Computed values

We ran DFT-LDA on S incorporated on the O sublattice in orthorhombic Cu<sub>3</sub>CaO<sub>4</sub> (Cmmm, No. 65) (doped with 12.5% sulfur) and found that its net spin magnetic moment per cell is 0.000 μB and its highest spin magnetic moment among all atomic sites is 0.001 μB.
We ran r2SCAN meta-GGA on N substituting for S in RbAuHgS2 (P-1) (1 in 12) and found that its net spin magnetic moment per cell is 1 μB and its highest spin magnetic moment among all atomic sites is 0.594 μB.
When orthorhombic ZnMg<sub>2</sub>SSe<sub>2</sub>(100) surface (Cmc2<sub>1</sub>, No. 36) (film thickness 18.5 Å) is calculated with rev-vdW-DF2, the calculated smallest valence-to-conduction band gap at the same k-point is 2.353 eV.
When cubic Au<sub>2</sub>ScMg (Fm-3m, No. 225) is calculated with PET-OMat-S (machine-learned potential), the E<sub>form</sub> is -0.77 eV per atom.